First-principles data

Crystal & Symmetry & System & Functional & Remark & Result \\
\hline
substitutional Y on the Hf site with a paired O vacancy at the 180° domain boundary on the (100) plane in polar Pca2₁ HfO$_{2}$ & - & defect complex of charge +1 at (0.5, 0, 0.5) and (0.25, -0.25, 0.25) in the paraelectric parent cell, 3-coordinated O site, one per 51 Å² of wall, tetragonal pattern unreversed, polar layers unshifted, oxygen staying within its cation tetrahedron as the wall advances & r²SCAN on r²SCAN+rVV10 geometries & not checked against measurements; the wall slides freely from some places; the fixed cell favours places midway through a step; depends on the cell's width; uncorrected for its images' field, which can attract the wall & maximum cumulative energy rise as the domain wall passes the defect, easier direction 0.805 eV; highest overall energy barrier for domain-wall motion past the defect in the harder direction 1.054 eV \\
TS2 for Si–N bond cleavage in Si(NH$_{2}$)F$_{2}$–NH$_{2}$ (silicon nitride cluster model) by HF$_{2}$⁻ in water & - & 3 further explicit waters, etchant at 1 mol/L, associative path; at this point: 2 H transfers & B3LYP-D4/C-PCM & - & Si–N(leaving group) distance 1.785 angstrom; magnitude of the imaginary vibrational frequency 876 1/cm \\
KNbO$_{3}$ perovskite & - & film orientation: (001), biaxial strain: -3%, SG: P4mm, axes: pseudocubic, a ≤ b & r²SCAN+rVV10 & not checked against measurements & unit-cell edge length a 3.887 angstrom; lattice constant b 3.887 angstrom; unit-cell dimension c 4.190 angstrom; V$_{f}$.u. 63.30 Å^3; mean bridging-anion bond angle between neighbouring octahedra 170.3 degrees \\
amorphous In-Ga-Zn oxide (In:Ga:Zn = 3:1:2) & - & Ga atom (bonded to 4 O; 2.43 Å from the defect) at interstitial H (charge +1; as a hydroxyl; nearest metals Ga at 2.4 Å, In at 2.6 Å, In at 2.6 Å, Zn at 2.7 Å and In at 2.8 Å) & HSE06 on r²SCAN geometries & such values missed their lab check; a learned potential made the glass & nuclear quadrupole coupling constant C_Q of ⁷¹Ga -10.6 MHz \\
clean Ru(0001) surface & - & reaction Ru(cymene)(chd) → C16H21Ru* + H* (by C-H scission; Ru(cymene)(chd) = (1,3-cyclohexadiene)(p-cymene)ruthenium) at a full inhibitor layer of aniline (bound by aniline → C6H6N* + ½ H2; 1.9 per nm²), less one molecule per cell,, 1.57 nm² surface unit cell, gas-phase pressure of 10 Pa & transition-state theory on rev-vdW-DF2//r²SCAN+rVV10 & not checked against measurements; a higher saddle may lie on the way; with estimated vibrations & log10(k_−1/s⁻¹) for the reverse step at 250 °C 11.4; log10 of the reaction probability per surface collision at 250 °C 0.0 \\
gaseous SiClI2⁺ & - & singlet, cation of: chlorodiiodosilyl radical & ωB97X-D3(BJ) & - & charge on the Si atom from Hirshfeld population analysis (HPA) 0.42 e; charge on the Cl atom from Hirshfeld population analysis (HPA) 0.08 e; q$_{Hirshfeld}$ per I atom 0.25 e \\
electron-induced dipolar dissociation of gaseous CuCl(OH) into CuCl⁺ and OH⁻ & - & - & CCSD(T)//ωB97X-D3(BJ) & not checked against measurements & thermochemical onset at 0 K 10.84 eV \\
(001)-oriented rock-salt SrO/BaO superlattice & - & period of 2 + 1 cation planes, relaxed to zero stress & DFT-LDA & not checked against measurements & energy relative to 0.667 rock-salt SrO + 0.333 rock-salt BaO 70.8 meV per formula unit \\
Hacac adsorbed on Si-terminated IrSi(011) (axes b < a < c) & - & Hacac: acetylacetone (enol) & rev-vdW-DF2 & - & ΔZPE of adsorption 0.04 eV; net charge of the adsorbed species by Bader analysis -0.89 e; adsorption-induced work function change at a coverage of one adsorbate per 1.57 nm² -0.59 eV; upper end of the adsorbate's harmonic vibrational spectrum 3059 1/cm \\
TiB2 & P6/mmm & W on Ti's site, rich limits set by the pure elements or spontaneous vacancies, ignoring other compounds & r2SCAN meta-GGA & not checked against measurements; may not be converged with the cell's size & solution energy of W under Ti-rich conditions, relative to bulk W 2.27 eV; solution energy of W under B-rich conditions, relative to bulk W -1.10 eV \\
formation of SiH$_{2}$Cl and SiH$_{3}$Cl from SiH$_{2}$Cl$_{2}$ and SiH$_{3}$ via gas-phase abstraction & - & - & transition-state theory with Eckart tunneling on CCSD(T)//ωB97X-D3(BJ) & this method's rates of abstraction were about tenfold off measurements & log10 rate constant (cm3 molecule-1 s-1, 100 °C, high-P limit) -25.4; log10 rate constant (cm3 molecule-1 s-1, 200 °C, high-P limit) -22.8; log10 rate constant (cm3 molecule-1 s-1, 300 °C, high-P limit) -21.0; log10 rate constant (cm3 molecule-1 s-1, 400 °C, high-P limit) -19.8 \\
solid Co(C9H15O2)3 (C9H15O2 has SMILES CCCCC(C(C)=O)=C(C)[O-]) & - & molecular crystal, SG P$\bar{1}$, 2 f.u./primitive cell & PBE0-D4//rev-vdW-DF2 & the same calculation in rev-vdW-DF2 missed its lab check on differences between like compounds; melting and decomposition are ignored; this method overstates metal-organics' vapor pressures, on average over tenfold; a very soft mode may overstate the entropy and pressure & log10 of the vapor pressure in Pa at 25 °C -6.7; log10 of the vapor pressure in Pa at 200 °C 3.8; log10 of the vapor pressure in Pa at 250 °C 5.5; log10 of the vapor pressure in Pa at 300 °C 6.9; solid–vapour equilibrium temperature at 1 Torr 432 K \\